Calculated properties

Crystal, Case, Method, Remark, Result
second transition state in the aqueous cleavage of the Si-O bond of Si(OPO(OH)2)(OSiH3)2-OSiH3 (a cluster model of SiO2) by water (helped by H3PO4), "3 further explicit waters, etchant at 1 mol/L, associative path; at this point: 2 H transfers", B3LYP-D4/C-PCM, -, Si-O distance (bond to the leaving group) 1.653 Å; magnitude of the imaginary frequency 380 cm-1
gas-phase silylation TS for Hf(CH3O)4 + Si2H6 → Hf(CH3O)3(SiH3) + SiH3OCH3, singlet path, ωB97X-D3(BJ), -, Si-O distance (forming bond) 1.77 Å; Si-O Mayer bond order (forming bond) 0.76
an intermediate of the gas-phase reaction Al(CH3CH(CH3)O)(CH3)2 + cyclo[OSiH2OSiH2OSiH2OSiH2] → Al(OSiH2OSiH2OSiH2OSiH2OCH(CH3)2)(CH3)2, "singlet, with both the old and the new bonds; second reactant: a molecular model of a siloxane ring of four Si; surface modeled: silica", ωB97X-D3(BJ), -, Si-O distance (bond that the reaction forms) 1.91 Å; Si-O Mayer bond order (bond that the reaction forms) 0.56
intermediate in the aqueous cleavage of the Si-O bond of SiH(OH)2-OSiH3 (a cluster model of hydrogen silsesquioxane) by acid hydrolysis with H3O⁺, "3 further explicit waters, etchant at 1 mol/L, associative path; at this point: adduct", B3LYP-D4/C-PCM, -, Si-O distance (bond to the leaving group) 1.910 Å
the second transition state in the aqueous cleavage of the Si-O bond of Si(OH)2F-OSiH3 (a cluster model of SiO2) by F⁻ with NH4⁺, "3 further explicit waters, etchant at 1 mol/L, its parts already together, associative path; at this point: Si-O breaks", B3LYP-D4/C-PCM, -, Si-O distance (bond to the leaving group) 2.581 Å; magnitude of the imaginary frequency 113 cm-1
second transition state in the aqueous cleavage of the Si-O bond of Si(OH)3-OGe(OH)3 (a cluster model of SiGe's oxide) by acid hydrolysis with H3O⁺, "3 further explicit waters, etchant at 1 mol/L, associative path; at this point: H transfer", B3LYP-D4/C-PCM, -, Si-O distance (bond to the leaving group) 1.925 Å; magnitude of the imaginary frequency 494 cm-1
third transition state in the aqueous cleavage of the Si-O bond of Si(OH)F2-OH by H3PO4, "3 further explicit waters, etchant at 1 mol/L, associative path; at this point: Si-O breaks", B3LYP-D4/C-PCM, -, Si-O distance (bond to the leaving group) 2.321 Å; magnitude of the imaginary frequency 155 cm-1
"transition state 1 of the Si(OSiH3)3-OSiH3 + HF2⁻ reaction in water (Si–O scission, cluster model of SiO2)", "3 further explicit waters, etchant at 1 mol/L, associative path; at this point: Si-F forms", B3LYP-D4/C-PCM, -, Si-O distance (bond to the leaving group) 1.638 Å; magnitude of the imaginary frequency 130 cm-1; Si-F distance (forming bond) 2.233 Å; angle between the forming bond and the bond to the leaving group 80 degrees
first transition state in the aqueous cleavage of the Si-O bond of SiF2-O in the ring SiF2O(SiH2O)4 (a cluster model of SiO2) by H3PO4, "3 further explicit waters, etchant at 1 mol/L, associative path; at this point: Si-O forms", B3LYP-D4/C-PCM, -, Si-O distance (bond to the leaving group) 1.610 Å; magnitude of the imaginary frequency 132 cm-1; Si-O distance (forming bond) 2.222 Å; angle between the forming bond and the bond to the leaving group 84 degrees
third transition state in the aqueous cleavage of the Si-O bond of Si(OSi(OH)3)(OH)2-OSi(OH)3 (a cluster model of SiO2) by HF with H3O⁺, "3 further explicit waters, etchant at 1 mol/L, its parts already together, associative path; at this point: H transfer", B3LYP-D4/C-PCM, -, Si-O distance (bond to the leaving group) 1.874 Å; magnitude of the imaginary frequency 534 cm-1
fifth transition state in the aqueous cleavage of the Si-O bond of Si(OSiH3)F2-OSiH3 (a cluster model of SiO2) by H2PO4⁻, "3 further explicit waters, etchant at 1 mol/L, associative path; at this point: Si-O breaks", B3LYP-D4/C-PCM, -, Si-O distance (bond to the leaving group) 2.525 Å; magnitude of the imaginary frequency 62 cm-1
second transition state for hydrolysis of the Si–O bond in the SiO2 cluster model SiF3-OSiF3 in water, "3 further explicit waters, in pure water, associative path; at this point: H transfer", B3LYP-D4/C-PCM, -, Si-O distance (bond to the leaving group) 1.683 Å; magnitude of the imaginary frequency 394 cm-1
"transition state 1 of the Si(OH)3-OSiH3 + H2PO4⁻ reaction in water (Si–O scission, cluster model of SiO2)", "3 further explicit waters, etchant at 1 mol/L, associative path; at this point: Si-O forms", B3LYP-D4/C-PCM, -, Si-O distance (bond to the leaving group) 1.683 Å; magnitude of the imaginary frequency 123 cm-1; Si-O distance (forming bond) 2.213 Å; angle between the forming bond and the bond to the leaving group 175 degrees
third transition state in the aqueous cleavage of the Si-O bond of Si(NH2)2(OH)-OSiH3 (a cluster model of silicon oxynitride) by acid hydrolysis with H3O⁺, "3 further explicit waters, etchant at 1 mol/L, associative path; at this point: 2 H transfers", B3LYP-D4/C-PCM, -, Si-O distance (bond to the leaving group) 1.663 Å; magnitude of the imaginary frequency 515 cm-1
intermediate for Si-O bond breaking in SiO2 wet etching by aqueous F⁻ (cluster model Si(OH)3-OSi(OH)3), "no further explicit waters, etchant at 1 mol/L, associative path; at this point: adduct", B3LYP-D4/C-PCM, -, Si-O distance (bond to the leaving group) 1.753 Å; Si-F distance (new bond) 1.744 Å; angle between the new bond and the bond to the leaving group 179 degrees
the second intermediate in the aqueous cleavage of the Si-O bond of Si(OH)2F-OSiH3 (a cluster model of SiO2) by H2PO4⁻, "3 further explicit waters, etchant at 1 mol/L, associative path; at this point: adduct", B3LYP-D4/C-PCM, -, Si-O distance (bond to the leaving group) 1.962 Å
the second transition state in the aqueous cleavage of the Si-O bond of Si(OSiH3)2(OCH3)-OSiH3 (a cluster model of SiO2) by HF with H3O⁺, "3 further explicit waters, etchant at 1 mol/L, its parts already together, associative path; at this point: 2 H transfers", B3LYP-D4/C-PCM, -, Si-O distance (bond to the leaving group) 1.835 Å; magnitude of the imaginary frequency 340 cm-1
fourth transition state in the aqueous cleavage of the Si-O bond of SiF3-OSi(OH)3 (a cluster model of SiO2) by HF with acetic acid, "3 further explicit waters, etchant at 1 mol/L, its parts already together, associative path; at this point: Si-O breaks", B3LYP-D4/C-PCM, -, Si-O distance (bond to the leaving group) 3.124 Å; magnitude of the imaginary frequency 42 cm-1
"first intermediate (INT1) of the SiF3-OSi(OH)3 + NH2O⁻ reaction in water (Si–O bond cleavage, cluster model of SiO2)", "3 further explicit waters, etchant at 1 mol/L, associative path; at this point: adduct", B3LYP-D4/C-PCM, -, Si-O distance (bond to the leaving group) 1.652 Å
the third transition state in the aqueous cleavage of the Si-O bond of Si(OSiH3)2(OH)-OSiH3 (a cluster model of SiO2) by NH2O⁻, "3 further explicit waters, etchant at 1 mol/L, associative path; at this point: Si-O breaks and H transfer", B3LYP-D4/C-PCM, -, Si-O distance (bond to the leaving group) 1.735 Å; magnitude of the imaginary frequency 905 cm-1
second transition state in the aqueous cleavage of the Si-O bond of Si(CH=CH2)(OH)2-OSiH3 (a cluster model of a low-k film or a silane's monolayer) by acid hydrolysis with H3O⁺, "3 further explicit waters, etchant at 1 mol/L, associative path; at this point: Si-O breaks and H transfer", B3LYP-D4/C-PCM, a structure keeps a stray imaginary mode, Si-O distance (bond to the leaving group) 2.045 Å; magnitude of the imaginary frequency 496 cm-1
third transition state in the aqueous cleavage of the Si-O bond of Si(OH)-O at a bridgehead of the cage Si(OSiH2O)3SiH (a cluster model of SiO2) by acid hydrolysis with H3O⁺, "3 further explicit waters, etchant at 1 mol/L, associative path; at this point: Si-O breaks and H transfer", B3LYP-D4/C-PCM, -, Si-O distance (bond to the leaving group) 1.992 Å; magnitude of the imaginary frequency 469 cm-1
intermediate in the aqueous cleavage of the Si-O bond of Si(OH)3-OSi(OH)3 (a cluster model of SiO2) by water, "4 further explicit waters, in pure water, associative path; at this point: adduct", B3LYP-D4/C-PCM, -, Si-O distance (bond to the leaving group) 1.807 Å
third intermediate in the aqueous cleavage of the Si-O bond of Si(OH)3-OGa(OH)2(H2O) (a cluster model of a silicate of Ga) by water (helped by H3PO4), "3 further explicit waters, etchant at 1 mol/L, associative path; at this point: adduct", B3LYP-D4/C-PCM, -, Si-O distance (bond to the leaving group) 1.881 Å